First-principles data

formula; symmetry; system; functional; remark; result
rutile stannic oxide; P4₂/mnm; interstitial Ni atom; r2SCAN; -; "Bader charge on Ni for defect charge state q = +3 1.38 e; Bader charge on Ni for defect charge state q = +2 1.20 e"
alpha-quartz SiO2; P3221; interstitial Cu, net spin 1 μB at charge 0 and 0 μB at charge -1, in a metastable form at charge 0; r2SCAN; "one charge is never the lowest (negative U); this method missed its lab check"; "(0/-) CTL above the VBM 3.00 eV; (0/-) CTL below the CBM 3.61 eV"
amorphous GaZnO_x (Ga/Zn = 1/5); -; "O atom (bonded to 1 Ga and 3 Zn; 3.51 Å from the defect) at an O vacancy (charge 0; the missing O was bonded to 1 Ga and 2 Zn; nearest metals Ga at 1.6 Å, Zn at 1.7 Å, Zn at 2.4 Å, Zn at 2.8 Å and Zn at 2.8 Å)"; r2SCAN; "such values missed their lab check; a learned potential made the glass"; "¹⁷O NMR quadrupolar coupling parameter C_Q -3.69 MHz; EFG asymmetry parameter η 0.43"
low-density amorphous InGaZnO₄ (5.24 g/cm³); -; "Zn atom (neighbours O at 1.84, 1.86, 2.07 and 2.13 Å; nearest metal Zn at 3.13 Å; 2.41 Å from the defect) at interstitial H (charge +1; as a hydroxyl; nearest metals Zn at 2.4 Å, Zn at 2.5 Å, In at 2.7 Å, Ga at 3.5 Å and In at 3.6 Å)"; HSE06 ΔSCF on r2SCAN geometries; "not checked against measurements; a learned potential made the glass; without the cell's charged background, about 0.2 eV higher per unit of positive charge"; Zn 2p chemical shift in binding energy, referenced to the average of all Zn sites in the defect-free film -0.10 eV
HN(CH3)2 on clean Pt(111); -; not dissociated, surface concentration 0.94E14 cm-2; vdW-DF2; the same calculation in r2SCAN+rVV10 missed its lab check; energy of adsorption, negative when adsorption is favorable -1.15 eV
isolated Mo adatom on Mo(110) with 0.25 ML of Sn substituted into the surface layer; -; -; r2SCAN+rVV10; the added element's arrangement is assumed; "nearest Mo neighbor distance in the transition-state geometry of the most favorable hop 2.21 Å; vertical distance above the clean surface's outermost atom at the saddle of the minimum-barrier hop 1.52 Å; q_Bader at the saddle point of the easiest hop 0.13 e; absolute value of the Hirshfeld-projected spin moment on the adatom, easiest-hop TS 2.18 μ_B"
Co_2 on clean GaAs(110); -; most stable structure found, including reactions with the surface; r2SCAN+rVV10; "this method missed its lab check; an atom lies within the surface; it reacts with the surface, and a lower structure may well be missing; the reference is hcp Co, though this method puts fcc lower"; energy per atom above the bulk-metal reference 1.43 eV
adsorbate-free wurtzite ZnO(10-10); -; reaction ZnCl2(CO)* + CO(g) → ZnCl2(CO)2* at a top Zn atom (originally bonded to 3 O), 1.34 nm² supercell; HSE06-D3(BJ)//r2SCAN+rVV10; "not checked against measurements; a state may be metastable"; reaction energy for uptake of the ligand -0.23 eV
V_O near the interface of amorphous HfO₂ deposited on monolayer MoS₂; -; d = 2.1 Å from interface 1 into a-HfO₂, local coordination 3 × Hf; HISS; "one site in one model; shallow levels aren't counted; a lower structure may be missing"; charge state of lowest formation energy for EF from Ev to Ec of monolayer MoS₂ 2 e
hydroxylated monoclinic HfO2(-111), with 2.3 terminal OH and 2.3 bridging OH per nm²; -; "surface Hf atom (bonded to 6 O, and to O of the adsorbate; 1.6 Å below the adsorbate-free surface's top heavy atom) beside intact adsorbed O3, coverage 0.76 per nm²"; PBEsol ΔSCF on r2SCAN+rVV10 geometries; "its lab check passed, but had no case like this; less sure for a transition metal in a compound"; binding energy offset of the hafnium 4f7/2 photoemission peak from the substrate's own peak 0.35 eV
isolated neutral Ne–Hg atom pair; -; lowest electronic state found, head-on collision, vs. center-of-mass energy; scalar-relativistic Hartree-Fock; not checked against measurements; "minimum interatomic separation R_min in a collision at 1 eV 2.255 Å; minimum interatomic separation R_min in a collision at 3 eV 1.907 Å; minimum interatomic separation R_min in a collision at 10 eV 1.570 Å; minimum interatomic separation R_min in a collision at 30 eV 1.296 Å; minimum interatomic separation R_min in a collision at 100 eV 1.006 Å; minimum interatomic separation R_min in a collision at 300 eV 0.760 Å"
Si-substituted HfO₂ (monoclinic, P21/c) with a Si cation fraction of 6.25%; -; in-plane lattice fixed to the polar phase's (001) plane at -1% biaxial strain, most stable orientation of this phase, one Hf₃₀Si₂O₆₄ special quasirandom structure; r2SCAN+rVV10; "not checked against measurements; the monoclinic phase is strongly distorted"; "shortest pseudocubic lattice parameter 4.938 Å; bpc (apc ≤ bpc ≤ cpc) 5.217 Å; longest pseudocubic lattice constant 5.360 Å"
adsorbed O atoms on the Si-terminated IrSi(011) facet (b < a < c setting); -; supercell area of 1.57 nm²; rev-vdW-DF2; "the surface itself rearranges; lies above a mixture of thinner and denser layers in rev-vdW-DF2"; "work function at a coverage of 5.1 per nm² 6.07 eV; Bader net charge per adsorbed species (mean) at 5.1/nm² -1.35 e"
amorphous GaZnO_x (Ga/Zn = 5/1); -; "O atom (bonded to 3 Ga; 2.51 Å from the defect) at an O vacancy (charge 0; the missing O was bonded to 2 Ga and 1 Zn; nearest metals Ga at 1.6 Å, Ga at 1.8 Å, Zn at 2.5 Å, Ga at 3.0 Å and Ga at 3.3 Å)"; LAK on r2SCAN geometries; "such values missed their lab check; a learned potential made the glass"; ¹⁷O NMR quadrupolar coupling parameter C_Q 3.86 MHz
gaseous dmae; -; name: 2-dimethylaminoethoxyl radical; ωB97M-V//ωB97X-D3(BJ); -; adiabatic electron affinity (EA_a) 1.74 eV
AsH₃ adsorbed at the bare (100) facet of MgO; -; not dissociated, surface concentration 0.71E14 cm-2; r2SCAN+rVV10; not checked against measurements; energy of adsorption, negative when adsorption is favorable -0.32 eV
amorphous 1:3:2 indium-gallium-zinc oxide; -; "O atom (neighbours Ga at 1.94 Å (which has 4 O), Ga at 1.94 Å (4 O), Zn at 2.11 Å (4 O), In at 2.24 Å (5 O); 3.72 Å from the defect) at an O vacancy (charge +2; the missing O was bonded to 2 In, 1 Ga and 1 Zn; nearest metals Ga at 2.1 Å, In at 2.3 Å, Zn at 2.5 Å, In at 2.7 Å and Ga at 3.6 Å), spectrum broadened by 1 eV, photon energies calibrated using the experimental ZnO peak"; LAK with a full core hole on r2SCAN geometries; "such values missed their lab check; a learned potential made the glass; includes a lasting rearrangement of the glass"; "O K-edge absorption threshold (taken at a cross-section of 0.25 Mb) 532.74 eV; intensity-weighted mean energy of the O K-edge absorption (528–548 eV) 538.52 eV; oxygen K-edge absorption peak energy (1st of 3 peaks) 535.1 eV; O K-edge absorption peak energy (2nd of 3 peaks) 538.1 eV; O K-edge absorption peak energy (3rd of 3 peaks) 545.7 eV"
short-circuited NiSi₂(111)/Al₀.₇₅Y₀.₂₅N(0001)/NiSi₂(111) capacitor with a wurtzite film and Si-terminated electrodes; -; 8 cation planes thick, ordered alloy with zigzag chains of the rarer cation, fluorite-type NiSi2 strained to fit the film, abrupt single-domain model, at the interface that the polarization points toward; r2SCAN+rVV10; not checked against measurements; "N_contacts/A for N(film)–Si(electrode) 2.7 per nm²; minimum distance between N in the film and Si in the electrode 1.88 Å; average N(film)–Si(electrode) bond length 1.88 Å; N_contacts/A for Al(film)–Si(electrode) 10.7 per nm²; minimum distance between Al in the film and Si in the electrode 2.41 Å; average Al(film)–Si(electrode) bond length 2.59 Å"
amorphous In-Zn oxide (In:Zn = 2:1); -; "In atom (with a share of the trapped electrons; neighbours O at 2.14, 2.23 and 2.45 Å; H at 1.97 Å; nearest metal In at 3.24 Å; 1.52 Å from the defect) at an O vacancy holding one H (charge -1; as H on metal; the missing O was bonded to 3 In; nearest metals In at 1.5 Å, In at 2.1 Å, In at 2.4 Å, Zn at 2.4 Å and In at 3.6 Å)"; r2SCAN; "such values missed their lab check, which had only other elements; a learned potential made the glass; it may ionize in a larger cell; metals trap two of the electrons, and in HSE06 such forms are almost never as stable as charge +1; includes a lasting rearrangement of the glass"; "quadrupole coupling constant C_Q of ¹¹⁵In 183 MHz; EFG asymmetry parameter η 0.49"
gaseous HF; -; name: hydrogen fluoride; ωB97X-D3(BJ); -; "Hirshfeld charge on F -0.23 e; Hirshfeld charge on H 0.23 e"
Ga/Nb co-doped tetragonal HfO₂ (P42/nmc) with 12.5% Ga and 12.5% Nb on the cation sites; -; zero external stress, random alloy modelled by one Hf₂₄Ga₄Nb₄O₆₄ SQS; HSE06; "not checked against measurements; the tetragonal cell is distorted, and is tetragonal only on average; the cell is held, and may deform if free"; mean electronic dielectric constant 4.47
gas-phase reaction HfCpCl3 + Si(OH)(NH2)3 → Hf(OSi(NH2)3)CpCl2 + HCl; -; "second reactant: a molecular model of a silanol on nitride; surface modeled: silicon nitride"; ωB97X-D3(BJ); another of the model's groups binds in the highest saddle, which may lie too low; "ΔS‡(298 K, 1 bar) relative to separated reactants on the singlet surface -227.4 J/(mol K); ZPE correction to the singlet barrier height measured from the isolated reactants -1.0 kJ/mol"
two H at a single O vacancy site in amorphous In Ga oxide with In and Ga in the atomic ratio 1:2; -; averaged across sites; r2SCAN; "a learned potential made the glass; not checked against measurements"; ΔE‡ of the lowest-barrier H hop among metals, defect charge 0 0.83 eV
Sr-doped polar orthorhombic HfO₂ (Pca2₁) with Sr on 3.12% of cation sites and charge-compensating vacancies on 1.56% of O sites; -; Hf₃₁SrO₆₃ SQS (one configuration), (111) film, in-plane strain +3% biaxial, single domain, long axis labelled 1, polarization axis labelled 3 with its sense taken from the fluorite parent; LDA; not checked against measurements; "elastic stiffness C44 71 GPa; elastic stiffness C55 53 GPa; elastic stiffness C66 89 GPa"
excess K atom in borophosphosilicate glass with B/Si = 3/14 and P/Si = 2/14; -; q = +1, EF = Eg/2 above the VBM, average of the lowest-energy sites of all cells; r2SCAN; "not checked against measurements; the glass is a bond-switching model"; "dissolution energy relative to bulk K -2.70 eV; solution energy relative to a free K atom -3.54 eV"
Pd₃S; Cmcm; relaxed using the r2SCAN functional, b the shortest axis and a the longest; r2SCAN + Boltzmann transport with a constant mean free path; "this method missed its lab check; the mean Hall coefficient's sign depends on the scattering that is assumed; the bands' parts of the mean Hall coefficient nearly cancel, so unequal scattering could change even its sign; so anisotropic that a polycrystal's value can lie far from the mean"; "low-field Hall coefficient R0 for H ∥ a at T = 295 K -6.36 ×10⁻¹⁰ m³/C; ordinary RH (B ∥ b, B → 0, 295 K) 2.94 ×10⁻¹⁰ m³/C; ordinary weak-field Hall coefficient at 295 K with the field along the c axis (negative for electron-like carriers) 4.18 ×10⁻¹⁰ m³/C; ordinary Hall effect (OHE) coefficient averaged over orientations at 295 K (weak field, negative for electrons) 0.253 ×10⁻¹⁰ m³/C"
gaseous MgEt2; -; name: diethylmagnesium; ωB97X-D3(BJ); -; "distance from the magnesium centre to a ligand carbon atom 2.096 Å; angle C-Mg-C 179 deg"
InNi₂Zr₂; P4/mbm; after r2SCAN structural relaxation; r2SCAN; -; "ballistic conductance per unit area across the (001) plane 0.734 ×10¹⁵ S/m²; ballistic conductance per unit area across the (100) plane 0.326 ×10¹⁵ S/m²; ballistic conductance per unit area across the (110) plane 0.305 ×10¹⁵ S/m²; ballistic conductance per unit area across the (101) plane 0.680 ×10¹⁵ S/m²; ballistic conductance per unit area across the (111) plane 0.640 ×10¹⁵ S/m²"
N dangling bond bonded to three Ga, close to the interface of SiO₂ on polar GaN faces; -; 1.1 Å into the GaN from its (000-1) nitrogen-face interface with SiO₂ (interface 2); HSE06; "one site in one model; this method failed its lab check on Si and SiC"; E(0/-1) − EV, with EV of GaN 1.71 eV
bare C54-TiSi2(001); -; "surface Ti atom (bonded to 6 Si, and to O of the adsorbate; level with the adsorbate-free surface's top heavy atom) beside reacted N2O (split into N2 (on Ti) and O (on Si and Ti)), coverage 0.64 per nm²"; RPBE ΔSCF on r2SCAN+rVV10 geometries; "its lab check passed, but had no case like this; the thin slab distorts; the surface is metastable, as it has a lower form; its calibration, in a metal, may not carry over; other products may be lower"; Fermi-referenced Ti 2p3/2 XPS binding energy calibrated to a single measured peak 454.13 eV
transformation of NH₃ plus Si(OH)₃(NHSiH₃) into SiH₃(NH₂) plus Si(OH)₃(NH₂) under aqueous conditions; -; 1 M in pure H2O, no dissociation, no explicit solvent waters; LC-ωPBE-D3(BJ)/SMD//B3LYP-D4; checked against only a few measurements; Gibbs free energy change for the reaction at 25 °C 7.6 kJ/mol
isolated neutral Al–Tl atom pair; -; best candidate found for the electronic ground state; scalar-relativistic r2SCAN; -; "ΔE from the lowest to the next-lowest electronic configuration found at R = 0.8 Å 0.64 eV; ΔE from the lowest to the next-lowest electronic configuration found at R = 0.9 Å 0.57 eV; ΔE from the lowest to the next-lowest electronic configuration found at R = 1 Å 0.25 eV; ΔE from the lowest to the next-lowest electronic configuration found at R = 1.1 Å 0.71 eV; ΔE from the lowest to the next-lowest electronic configuration found at R = 1.8 Å 0.99 eV; ΔE from the lowest to the next-lowest electronic configuration found at R = 2 Å 0.95 eV"